DFT results

Within r²SCAN+U, NaV3S2O14H6 in R-3m is found to have a formation energy of -1.80 eV per atom.